crystal, symmetry, functional, volume-normalized absorption cross section of a small nanosphere in water (400–700 nm) [μm²/μm³], volume-normalized absorption cross section of a small nanosphere in water (700–1350 nm) [μm²/μm³]
Ti₃Rh₃Ge₂Si, "P6̄2m, #189", r²SCAN, 11, 4.5
Hf₂Ni₃IrSi₄, "P4̄m2, #115", r²SCAN, 12, 5.6
Zn₃Ga₂Sn, "C2/m, #12", r²SCAN, 6.2, 1.6
Mg₄Rh₃, "I4/mmm, #139", r²SCAN, 24, 6.6
Cu₃MgFe₂O₈, "R3̄m, #166", r2SCAN+U, 13, 5.7
Sr₃Au₂Zn₄, "C2/m, #12", r²SCAN, 28, 7.1
MnCu₃, "I4/mmm, #139", r²SCAN, 20, 6.0
CaPt2Al2, P4/nmm, r²SCAN, 28, 3.7